Task: estimate the r²SCAN+U and HSE06 result for SrLaMnSbO6 (Pc).
Answer: largest shear thickness coupling k2 0.3 %, largest clamped film e31f 0.17 C/m² and largest harvesting figure 0.18 GPa

Q: What does DFT-r2SCAN give for BaCO3 (R3m)?
A: The largest shear thickness coupling k2 is 9.5 %, the largest clamped film e31f is 0.37 C/m² and the largest harvesting figure is 2.0 GPa.

Task: estimate the DFT-r2SCAN result for Cs2CdV2O6Cl2 (Cm).
Answer: largest shear thickness coupling k2 7.2 %, largest clamped film e31f 0.50 C/m² and largest harvesting figure 2.6 GPa

Q: What does DFT-r2SCAN give for β-boric oxide?
A: The largest shear thickness coupling k2 is 5.8 %, the largest clamped film e31f is 0.90 C/m² and the largest harvesting figure is 14.3 GPa.

Task: estimate the DFT-r2SCAN result for Hf2ZrNi4Bi4 (I-42m).
Answer: largest shear thickness coupling k2 0.1 %, largest clamped film e31f 0.14 C/m² and largest harvesting figure 0.1 GPa

Q: What does DFT-r2SCAN give for Al2SiS (I-42d)?
A: The largest shear thickness coupling k2 is 0.7 %, the largest clamped film e31f is 0.18 C/m² and the largest harvesting figure is 0.3 GPa.

Task: estimate the DFT-r2SCAN result for magnesium zirconate (MgZrO3) (R3c).
Answer: largest shear thickness coupling k2 3.3 %, largest clamped film e31f 1.01 C/m² and largest harvesting figure 6.2 GPa

Task: estimate the r²SCAN+rVV10 and r²SCAN result for ZnIn2Te3Se (P1).
Answer: largest shear thickness coupling k2 1.1 %, largest clamped film e31f 0.18 C/m² and largest harvesting figure 0.31 GPa

Q: What does DFT-r2SCAN give for InP4N7 (Pmn21)?
A: The largest shear thickness coupling k2 is 0.5 %, the largest clamped film e31f is 0.64 C/m² and the largest harvesting figure is 3.1 GPa.

Q: What does DFT-r2SCAN give for Mg2ZnS3 (Cc)?
A: The largest shear thickness coupling k2 is 3.0 %, the largest clamped film e31f is 0.27 C/m² and the largest harvesting figure is 1.2 GPa.

Q: What does DFT-r2SCAN give for SrMg2V2O8 (I41cd)?
A: The largest shear thickness coupling k2 is 1.1 %, the largest clamped film e31f is 0.03 C/m² and the largest harvesting figure is 0.01 GPa.

Q: What does DFT-r2SCAN give for Ti2Ni2InBi (I-42d)?
A: The largest shear thickness coupling k2 is 4.5 %, the largest clamped film e31f is 1.07 C/m² and the largest harvesting figure is 4.0 GPa.

Q: What does PBEsol+U give for MnSnRuO6 (P42nm)?
A: The largest shear thickness coupling k2 is 0.2 %, the largest clamped film e31f is 0.16 C/m² and the largest harvesting figure is 0.15 GPa.

Q: What does DFT-r2SCAN give for La3AlO6 (Cmc21)?
A: The largest shear thickness coupling k2 is 0.5 %, the largest clamped film e31f is 0.47 C/m² and the largest harvesting figure is 1.6 GPa.

Task: estimate the DFT-r2SCAN result for ordered RuAs1.5P0.5 (Pm).
Answer: largest shear thickness coupling k2 0.0 %, largest clamped film e31f 0.13 C/m² and largest harvesting figure 0.05 GPa

Task: estimate the DFT-r2SCAN result for LiZn(CO3)(OH) (Pmn21).
Answer: largest shear thickness coupling k2 5.0 %, largest clamped film e31f 0.67 C/m² and largest harvesting figure 10.8 GPa

Task: estimate the r²SCAN+U and HSE06 result for CrZrTaO6 (P42nm).
Answer: largest shear thickness coupling k2 0.5 %, largest clamped film e31f 0.34 C/m² and largest harvesting figure 0.49 GPa

Task: estimate the r²SCAN+rVV10 and r²SCAN result for ordered GaSb0.5P0.5 (P-4m2).
Answer: largest shear thickness coupling k2 1.0 %, largest clamped film e31f 0.26 C/m² and largest harvesting figure 0.54 GPa

Task: estimate the r²SCAN and PBEsol+U result for GaCr3TiSe8 (R3m).
Answer: largest shear thickness coupling k2 0.6 %, largest clamped film e31f 0.18 C/m² and largest harvesting figure 0.23 GPa

Q: What does DFT-r2SCAN give for ZnAl2SeS3 (P1)?
A: The largest shear thickness coupling k2 is 0.8 %, the largest clamped film e31f is 0.16 C/m² and the largest harvesting figure is 0.36 GPa.

Task: estimate the r²SCAN+U and HSE06 result for melilite-type Ba2MnSi2O7.
Answer: largest shear thickness coupling k2 0.1 %, largest clamped film e31f 0.13 C/m² and largest harvesting figure 0.24 GPa

Q: What does DFT-r2SCAN give for ScGa3N4 (Cm)?
A: The largest shear thickness coupling k2 is 5.2 %, the largest clamped film e31f is 0.92 C/m² and the largest harvesting figure is 7.8 GPa.

Q: What does DFT-r2SCAN give for Ca4P6N12S (I-43m)?
A: The largest shear thickness coupling k2 is 14.9 %, the largest clamped film e31f is 1.19 C/m² and the largest harvesting figure is 13.7 GPa.

Task: estimate the r²SCAN+rVV10 and r²SCAN result for Sr2Ca2BiSbO (I4mm).
Answer: largest shear thickness coupling k2 0.5 %, largest clamped film e31f 0.14 C/m² and largest harvesting figure 0.11 GPa